Calculated properties

compound; space group; functional; field gradient Vzz (In) [×10²¹ V/m²]; field gradient's asymmetry (In); quadrupole coupling size (In) [MHz]; highest NQR line (In) [MHz]; field gradient Vzz (Sb) [×10²¹ V/m²]; field gradient's asymmetry (Sb)
In6SbO12; R-3, No. 148; r2SCAN meta-GGA; -10.3; 0.75; 192; 30.5; 4.35; 0.00